DFT results

rev-vdW-DF2 gives the band of the O-H stretch of weakly hydrogen-bonded OH bonded to Si (the higher in wavenumber of 2 such; 2 modes per cell) at the reacting site before the step O-H* + HfCp(NMe2)3 → O-Hf(NMe2)3* + CpH on α-cristobalite SiO2(101) surface with 4.9 single silanol groups per nm² (1.6 nm² cell) (remark: not checked against measurements) a surface-normal component of the infrared intensity per cell of 6.0 km/mol.
DFT-PBEsol predicts that the band of the bend of SiH bonded to three Si (4 modes per cell) at the reacting site after the step PH3(g) → PH2* + H* (at two bonded surface atoms (bare Ge and bare Ge)) on otherwise H-terminated Si(110) (1.3 nm² cell) (remark: not checked against measurements; the product may have lower forms) has a surface-normal component of the infrared intensity per cell of 1.4 km/mol.